{"compound": "zirconium platinum silicide (ZrPt3Si2)", "space_group": "P6/mmm, hexagonal", "method": "HISS", "lowest q = 0 optical phonon frequency ν_opt (minus sign if imaginary) [cm-1]": -83.87}
{"compound": "MnCo", "space_group": "Pmma", "system": "+1% biaxial strain in the (001) plane", "method": "PET-OMat-S (machine-learned potential)", "lowest q = 0 optical phonon frequency ν_opt (minus sign if imaginary) [cm-1]": 155.5}
{"compound": "MgK2H3F", "space_group": "Immm, orthorhombic", "system": "at 6 GPa", "method": "r2SCAN+D4", "lowest q = 0 optical phonon frequency ν_opt (minus sign if imaginary) [cm-1]": 129.8, "relative permittivity ε_r (electronic contribution, averaged over directions)": 2.712, "long-wavelength index of refraction (isotropic average)": 1.647}
{"compound": "lutetium indium fluoride (LuInF4)", "space_group": "C2/c, monoclinic", "method": "DFT-HSE06", "lowest q = 0 optical phonon frequency ν_opt (minus sign if imaginary) [cm-1]": 28.46}
{"compound": "Ga7N2P4As", "space_group": "R3m, rhombohedral", "method": "MACE-MPA-0 (machine-learned potential)", "lowest q = 0 optical phonon frequency ν_opt (minus sign if imaginary) [cm-1]": 39.83}
{"compound": "beryllium gallium aluminum selenide (BeGaAlSe4)", "space_group": "I-4, tetragonal", "method": "DFT-PBEsol", "lowest q = 0 optical phonon frequency ν_opt (minus sign if imaginary) [cm-1]": 90.89, "relative permittivity ε_r (electronic contribution, averaged over directions)": 7.127, "long-wavelength index of refraction (isotropic average)": 2.670}
{"compound": "ramsdellite titanium dioxide", "space_group": "Pnma, orthorhombic", "system": "at 10 GPa", "method": "HISS", "lowest q = 0 optical phonon frequency ν_opt (minus sign if imaginary) [cm-1]": 95.70}
{"compound": "beta-copper(I) tetraiodomercurate(II)", "system": "+1.5% uniaxial strain along [001]", "method": "MACE-MPA-0+D3(BJ) (machine-learned potential)", "lowest q = 0 optical phonon frequency ν_opt (minus sign if imaginary) [cm-1]": 31.82}
{"compound": "Y2SbSe", "space_group": "R-3m, rhombohedral", "method": "DFT-PBEsol", "lowest q = 0 optical phonon frequency ν_opt (minus sign if imaginary) [cm-1]": 125.4}
{"compound": "ordered Ta0.5Nb0.5P", "space_group": "Pmm2, orthorhombic", "system": "-1.5% biaxial strain in the (010) plane", "method": "DFT-PBEsol", "lowest q = 0 optical phonon frequency ν_opt (minus sign if imaginary) [cm-1]": 83.56}
{"compound": "V-Mo-Cr compound V2MoCr", "space_group": "F-43m, cubic", "method": "DFT-HSE06", "lowest q = 0 optical phonon frequency ν_opt (minus sign if imaginary) [cm-1]": 253.1}
{"compound": "Li5TlO4", "space_group": "P2/m", "method": "SevenNet-l3i5 (machine-learned potential)", "lowest q = 0 optical phonon frequency ν_opt (minus sign if imaginary) [cm-1]": 57.35}
{"compound": "half-Heusler RhScTe", "system": "+0.75% biaxial strain in the (001) plane", "method": "DFT-HSE06", "lowest q = 0 optical phonon frequency ν_opt (minus sign if imaginary) [cm-1]": 170.3}
{"compound": "lanthanum aluminum telluride (LaAlTe2)", "space_group": "Pm, monoclinic", "system": "-3.6% uniaxial strain along [001]", "method": "PET-OMat-S (machine-learned potential)", "lowest q = 0 optical phonon frequency ν_opt (minus sign if imaginary) [cm-1]": 72.50}
{"compound": "TaPd2Pt", "space_group": "P4/mmm", "system": "on the lattice of VPd2Pt", "method": "MACE-MPA-0 (machine-learned potential)", "lowest q = 0 optical phonon frequency ν_opt (minus sign if imaginary) [cm-1]": 104.2}
{"compound": "Ga2InBP4", "space_group": "Pm, monoclinic", "system": "on the lattice of InGa2BAs4", "method": "DFT-PBEsol", "lowest q = 0 optical phonon frequency ν_opt (minus sign if imaginary) [cm-1]": 68.15}
{"compound": "YAgSSe", "space_group": "Cmm2", "system": "+0.75% uniaxial strain along [010]", "method": "DFT-PBEsol", "lowest q = 0 optical phonon frequency ν_opt (minus sign if imaginary) [cm-1]": 41.27}
{"compound": "Zr-Au-Al compound ZrAuAl2", "space_group": "P4/mmm, tetragonal", "method": "DFT-r2SCAN", "lowest q = 0 optical phonon frequency ν_opt (minus sign if imaginary) [cm-1]": 84.60}
{"compound": "ordered Mg0.5Zn0.5Y", "space_group": "P4/mmm, tetragonal", "method": "DFT-r2SCAN", "lowest q = 0 optical phonon frequency ν_opt (minus sign if imaginary) [cm-1]": 106.2, "basal-plane ρ_e-ph at 300 K [micro-ohm cm]": 84.80, "phonon-limited electrical resistivity ρ_c at 300 K [micro-ohm cm]": 56.54, "electron-phonon mass enhancement parameter λ": 0.495, "electron mean free path (EMFP) at 300 K [nm]": 2.558}
{"compound": "LaZnSi", "space_group": "P4/nmm", "method": "DFT-PBEsol", "lowest q = 0 optical phonon frequency ν_opt (minus sign if imaginary) [cm-1]": 64.99}
{"compound": "Ta2V3Ge", "space_group": "R-3m", "method": "MACE-MPA-0 (machine-learned potential)", "lowest q = 0 optical phonon frequency ν_opt (minus sign if imaginary) [cm-1]": 106.8}
{"compound": "magnesium lanthanum gallium nitride (MgLa2GaN)", "space_group": "P4/mmm, tetragonal", "method": "DFT-HSE06", "lowest q = 0 optical phonon frequency ν_opt (minus sign if imaginary) [cm-1]": 22.34}
{"compound": "Nb2Mn", "space_group": "I4/mcm", "method": "DFT-HSE06", "lowest q = 0 optical phonon frequency ν_opt (minus sign if imaginary) [cm-1]": 65.15}
{"compound": "ordered Sr0.5Ca0.5AuGa", "space_group": "P-3m1, trigonal", "system": "+1.5% uniaxial strain along [1-100]", "method": "DFT-HSE06", "lowest q = 0 optical phonon frequency ν_opt (minus sign if imaginary) [cm-1]": 57.40}
{"compound": "ordered Cu2Sn0.5Si0.5S3", "space_group": "Cm, monoclinic", "system": "-1.2% biaxial strain in the (001) plane", "method": "PET-OMat-S (machine-learned potential)", "lowest q = 0 optical phonon frequency ν_opt (minus sign if imaginary) [cm-1]": 58.19}
{"compound": "V-Mo-Cu-Al compound VMo3Cu4Al4", "space_group": "I4mm, tetragonal", "system": "at 8 GPa", "method": "MACE-MPA-0 (machine-learned potential)", "lowest q = 0 optical phonon frequency ν_opt (minus sign if imaginary) [cm-1]": -26.76}
{"compound": "indium aluminum arsenide (In6AlAs7)", "space_group": "R3m, rhombohedral", "method": "DFT-r2SCAN", "lowest q = 0 optical phonon frequency ν_opt (minus sign if imaginary) [cm-1]": 26.53, "average lattice thermal conductivity at 300 K [W/m·K]": 17.64, "lattice contribution to the thermal conductivity normal to the c axis at 300 K [W/m·K]": 19.26, "c-axis phonon thermal conductivity κ_ph at T = 300 K [W/m·K]": 14.39, "average lattice thermal conductivity of the isotopically pure crystal at 300 K [W/m·K]": 17.67}
{"compound": "CaPbSe2", "space_group": "R-3m", "method": "DFT-r2SCAN", "lowest q = 0 optical phonon frequency ν_opt (minus sign if imaginary) [cm-1]": 57.64, "average lattice thermal conductivity at 300 K [W/m·K]": 1.684, "lattice contribution to the thermal conductivity normal to the c axis at 300 K [W/m·K]": 1.652, "c-axis phonon thermal conductivity κ_ph at T = 300 K [W/m·K]": 1.748, "average lattice thermal conductivity of the isotopically pure crystal at 300 K [W/m·K]": 1.696}
{"compound": "Ba-Zn-Ga-Sn compound BaZn2GaSn", "space_group": "I4mm, tetragonal", "method": "DFT-HSE06", "lowest q = 0 optical phonon frequency ν_opt (minus sign if imaginary) [cm-1]": 47.56}
{"compound": "Cd2Zn2Se3Te", "space_group": "Cm", "method": "DFT-r2SCAN", "lowest q = 0 optical phonon frequency ν_opt (minus sign if imaginary) [cm-1]": 39.91}
{"compound": "PbTe (lead telluride)", "space_group": "P63/mmc, hexagonal", "system": "+0.8% uniaxial strain along [11-20]", "method": "GFN1-xTB (tight binding)", "lowest q = 0 optical phonon frequency ν_opt (minus sign if imaginary) [cm-1]": 57.78}
{"compound": "HfSn2S6", "space_group": "R-3", "method": "vdW-DF3-opt2", "lowest q = 0 optical phonon frequency ν_opt (minus sign if imaginary) [cm-1]": 13.64}